Simulation summary

Q: What does Tersoff (force field) give for 3C-CSi ((001)-plane biaxial strain: +1%)?
A: The energy relative to the unstrained cell is 2.671 meV/atom and the mean in-plane stress, positive in tension is 4.090 GPa.

Task: estimate the SevenNet-0 (machine-learned potential) result for delafossite CuO2Rh [R-3m] ((0001)-plane biaxial strain: +1.5%).
Answer: energy relative to the unstrained cell 3.196 meV/atom and mean in-plane stress, positive in tension 2.700 GPa

Q: What does SevenNet-0 (machine-learned potential) give for Mo2NbTi [Imm2] ((001)-plane biaxial strain: -1.5%)?
A: The energy relative to the unstrained cell is 4.250 meV/atom and the mean in-plane stress, positive in tension is -2.752 GPa.

Q: What does MACE-MPA-0 (machine-learned potential) give for ordered Hf0.6Zr0.4N [R-3m] ((0001)-plane biaxial strain: -0.5%)?
A: The energy relative to the unstrained cell is 0.780 meV/atom and the mean in-plane stress, positive in tension is -2.118 GPa.

Q: What does MACE-MPA-0 (machine-learned potential) give for ordered Ge0.125Si0.875 [C2/m] ((010)-plane biaxial strain: +0.75%)?
A: The energy relative to the unstrained cell is 1.345 meV/atom and the mean in-plane stress, positive in tension is 1.338 GPa.

Q: What does revPBE give for HgSTeZn [P3m1] ((0001)-plane biaxial strain: +0.75%)?
A: The energy relative to the unstrained cell is 0.936 meV/atom and the mean in-plane stress, positive in tension is 0.681 GPa.

Task: estimate the DFT (PBEsol) result for ScZnAlO4 [R3m] (-1% biaxial strain in the (0001) plane).
Answer: energy relative to the unstrained cell 2.146 meV/atom and mean in-plane stress, positive in tension -3.257 GPa

Q: What does PET-OMat-S (machine-learned potential) give for Co3Ge2SiTi3 [P-6] (shear strain of +4.5% between the [11-20] and [1-100] directions)?
A: The energy relative to the unstrained cell is 6.572 meV/atom and the shear stress is 3.461 GPa.

Task: estimate the PET-OMat-S (machine-learned potential) result for Co3NiSi8 [Pmmm] ([100] axis strained by +4.5%, remaining dimensions unchanged).
Answer: energy relative to the unstrained cell 17.48 meV/atom and uniaxial stress, positive in tension 9.820 GPa

Q: What does rev-vdW-DF2 give for W4SeTe7 [P3m1] (-1% uniaxial strain along [1-100])?
A: The energy relative to the unstrained cell is 1.081 meV/atom and the uniaxial stress, positive in tension is -1.377 GPa.

Task: estimate the PET-OMAD-S (machine-learned potential) result for C2N5Ti5V2 [R3m] ((0001)-plane biaxial strain: -3%).
Answer: energy relative to the unstrained cell 26.46 meV/atom and mean in-plane stress, positive in tension -15.90 GPa

Q: What does DFT (PBEsol) give for rhombohedral AlLaO3 ((0001) biaxial strain, ε_∥ = +2%, ε_⊥ = 0) (remark: doubtful)?
A: The energy relative to the unstrained cell is 11.87 meV/atom.

Q: What does DFT (PBEsol) give for Ge2Si2Ti3W [Pm] ((001) biaxial strain, ε_∥ = -3.6%, ε_⊥ = 0)?
A: The energy relative to the unstrained cell is 46.03 meV/atom and the mean in-plane stress, positive in tension is -14.14 GPa.

Task: estimate the GFN1-xTB (tight binding) result for InGa2N3 [I-4m2] (-2% uniaxial strain along [001]).
Answer: energy relative to the unstrained cell 1.397 meV/atom and uniaxial stress, positive in tension -1.561 GPa

Q: What does PET-OMAD-S (machine-learned potential) give for alpha-Ge3N4 ([1-100] axis strained by -2.25%, remaining dimensions unchanged)?
A: The energy relative to the unstrained cell is 5.819 meV/atom and the uniaxial stress, positive in tension is -6.667 GPa.

Q: What does r2SCAN meta-GGA give for CGe7 [P3m1] ((0001)-plane biaxial strain: -0.8%)?
A: The energy relative to the unstrained cell is 1.782 meV/atom and the mean in-plane stress, positive in tension is -1.651 GPa.

Task: estimate the r2SCAN meta-GGA result for zinc-blende HgSe ((001)-plane biaxial strain: +1.5%).
Answer: energy relative to the unstrained cell 1.307 meV/atom and mean in-plane stress, positive in tension 0.497 GPa

Q: What does CHGNet 0.3.0 (machine-learned potential) give for cubic Cl2Sr ((001)-plane biaxial strain: -1%)?
A: The energy relative to the unstrained cell is 1.208 meV/atom and the mean in-plane stress, positive in tension is -0.670 GPa.

Task: estimate the PET-OMat-S (machine-learned potential) result for ordered Ge0.7Si0.3 [R3m] (ε_[0001] = +4.5%, uniaxial).
Answer: energy relative to the unstrained cell 18.50 meV/atom and uniaxial stress, positive in tension 5.645 GPa

Q: What does DFT (PBEsol) give for vacancy-ordered double perovskite Cl6Cs2Te ((001)-plane biaxial strain: +2%)?
A: The energy relative to the unstrained cell is 1.031 meV/atom and the mean in-plane stress, positive in tension is 0.318 GPa.

Task: estimate the SevenNet-0+D3(BJ) (machine-learned potential) result for AlIn2O6Sc [Cm] ((010)-plane biaxial strain: +1%).
Answer: energy relative to the unstrained cell 1.980 meV/atom and mean in-plane stress, positive in tension 2.618 GPa

Q: What does DFT (PBEsol) give for BLaPt3 [P6/mmm] ((0001)-plane biaxial strain: -1.6%) (remark: doubtful)?
A: The energy relative to the unstrained cell is 5.498 meV/atom.

Q: What does DFT (PBEsol) give for AsNbPTa [Imm2] (ε_[100] = -3%, uniaxial)?
A: The energy relative to the unstrained cell is 11.56 meV/atom and the uniaxial stress, positive in tension is -7.620 GPa.

Q: What does PET-OMat-S (machine-learned potential) give for Sn2GeSiO8 [I-4] (-0.75% biaxial strain in the (100) plane)?
A: The energy relative to the unstrained cell is 0.821 meV/atom and the mean in-plane stress, positive in tension is -1.729 GPa.